First-principles data

Formula & Space group & Case & Functional & Result \\
\hline
Ni$_{4}$In$_{3}$Sn$_{3}$ & P2/m & 1 + 1 superlattice & PBEsol & V/N 17.7 Å³ per atom \\
ReB & I4$_{1}$/amd & - & MACE-MPA-0 (machine-learned potential) & V/N 10.1 Å³ per atom \\
Mn$_{2}$Co$_{2}$SiGe & P$\bar{6}$m2 & 1 + 1 superlattice & PBEsol & V/N 11.3 Å³ per atom \\
Pt$_{3}$Cu$_{2}$ & R$\bar{3}$m & - & r2SCAN & density ρ 16.92 g/cm3; average nearest-neighbor distance 2.591 Å; lattice constant a 2.716 Å; c 32.82 Å; mean separation ⟨d⟩ between platinum and its 12 closest neighbors 2.750 Å \\
Y$_{2}$NiRh & Pmmn & 2 + 2 superlattice & PBEsol & formation energy per atom -0.50 eV per atom \\
CaLaCu$_{2}$Si$_{2}$Ge$_{2}$ & Amm2 & 1 + 1 superlattice & PET-OMat-S (machine-learned potential) & VRH shear modulus G 38.52 GPa; Hill-averaged Young's modulus 98.88 GPa; frequency of the highest optical mode at Γ in the computed cell 347.3 cm⁻¹; ν (Hill average) 0.283; longitudinal wave velocity of the polycrystalline aggregate 4.817 km s⁻¹; transverse elastic wave velocity in the polycrystal 2.648 km s⁻¹ \\
In$_{2}$Se & R$\bar{3}$m & - & HSE06 & calculated bandgap 0.00 eV \\
GdDyH6 & P-6m2 & 1 + 1 superlattice & OFR2 & V/N 9.6 Å³ per atom \\
ZnCN$_{2}$ & R$\bar{3}$m & - & rVV10 & formation energy per atom -0.09 eV per atom \\
VRu$_{3}$ & Pm$\bar{3}$m & - & r2SCAN+SOC & density of electronic states g(E) within roughly 0.4 eV on either side of the Fermi level 1.099 states/eV per atom \\
VSiO$_{2}$ & R$\bar{3}$m & - & PBEsol & V/N 9.5 Å³ per atom \\
cubic perovskite CaNbO3 & Pm-3m & - & PBEsol & frequency of the highest optical mode at Γ in the computed cell 660.0 cm⁻¹; ν (Hill average) 0.338; longitudinal wave velocity of the polycrystalline aggregate 7.745 km s⁻¹; transverse elastic wave velocity in the polycrystal 3.830 km s⁻¹; elastic Debye temperature θ$_{D}$ 549.7 K \\